First-principles data

formula	space group	method	energy of formation [eV per atom]	measured
cerussite (PbCO3)	Pnma	vdW-DF2	-1.54	formation enthalpy = -700 kJ/mol, or -1.451 eV/atom (cerussite, 298 K)
Cs2HfF6	P-3m1	r2SCAN+rVV10, corrected for spin-orbit coupling	-3.76	-
Cs$_{2}$Sb	Pnma, no. 62	DFT (r2SCAN)	-0.58	-
EuSe$_{2}$	I4/mcm, no. 140	DFT (r2SCAN)	-1.56	-
C15 ZrCr$_{2}$	-	r2SCAN+D3	0.12	-
CsCl-type TlI	Pm-3m	SCAN	-0.66	TlI (Cmcm): formation enthalpy = -123.8 kJ/mol (298 K)
Tl3PS4	Pnma	r2SCAN+D4	-0.54	-
lacunar spinel GaV$_{4}$S$_{8}$	F-43m, no. 216	BLYP	-0.93	-